HSE06 on r2SCAN geometries run on am-Ga₂O₃, Ga atom (bonded to 4 O; 1.63 Å from the defect) at an O vacancy (charge +2; the missing O was bonded to 3 Ga; nearest metals Ga at 1.6 Å, Ga at 2.5 Å, Ga at 2.7 Å, Ga at 3.2 Å and Ga at 3.3 Å) (remark: such values missed their lab check; a learned potential made the glass) finished: C_Q (e²qQ/h) of ⁷¹Ga = 22.5 MHz
r2SCAN run on a-GaZnO (Ga:Zn = 1:1), Ga atom (with a share of the trapped electrons; neighbours O at 1.88 and 1.92 Å; H at 1.65 Å; nearest metal Ga at 2.52 Å; 1.15 Å from the defect) at an O vacancy holding one H (charge -1; as H on metal; the missing O was bonded to 2 Ga and 1 Zn; nearest metals Ga at 1.2 Å, Ga at 1.7 Å, Zn at 2.7 Å, Ga at 3.5 Å and Zn at 3.6 Å) (remark: such values missed their lab check; a learned potential made the glass; metals trap two of the electrons) finished: C_Q (e²qQ/h) of ⁷¹Ga = -21.0 MHz, ηQ = 0.56